{"formula": "superlattice of alternating (001) layers of perovskite BaTiO3 and BaSnO3", "case": "3/1 superlattice, fully relaxed, space group Amm2", "xc": "r2SCAN+rVV10", "remark": "not checked against measurements", "share of O in the valence band edge": 0.99, "share of Ti in the conduction band edge": 0.69, "share of Sn in the conduction band edge": 0.15, "share of O in the conduction band edge": 0.14}
{"formula": "anatase TiO2 supercell of 16 formula units with 1 Y and 1 Sb substituting for Ti", "case": "most favorable arrangement found, C2 symmetry, no external stress", "xc": "r2SCAN+rVV10", "remark": "not checked against measurements", "share of O in the valence band edge": 0.96, "share of Ti in the conduction band edge": 0.97}